C12H12N2O3 (#2) by HSE06 => computed direct band gap 2.66 eV, computed E_g^SOC 2.60 eV
AuCu3-type ScIn3 (Pm-3m) by r²SCAN (remark: metallic, and in good metals electrons carry most of the heat) => electronic thermal conductivity from the Wiedemann–Franz law at 300 K 48 W/m·K, K/μ 2.86, longitudinal sound velocity 3.65 km s⁻¹, shear sound velocity 1.78 km s⁻¹, Debye velocity 2.00 km s⁻¹, Debye temperature θ_D 210 K, minimum lattice thermal conductivity κ_min 0.50 W/m·K